Simulation summary

| crystal | system | method | remark | optical permittivity perpendicular to c | optical permittivity along c |
|---|---|---|---|---|---|
| Sr and Hf co-doped wurtzite GaN (8.33% and 8.33% of cation sites, respectively) | relaxed lattice parameters and positions (zero stress), one Ga40Sr4Hf4N48 SQS, no configurational averaging | LDA | the same calculation in r2SCAN+rVV10 missed its lab check | 6.16 | 6.37 |